{"formula": "aqueous [Hg(NO3)(H2O)5]⁺", "case": "octahedral, singlet, ligand bound by 1 O; ligand, in any protonation state: nitrate", "xc": "B3LYP-D4/C-PCM with no outer waters", "distance between mercury and the coordinating oxygen of the ligand [Å]": 2.511, "shortest Hg–OH2 bond length [Å]": 2.352, "max. mercury–water bond length r(Hg–Ow) [Å]": 2.424}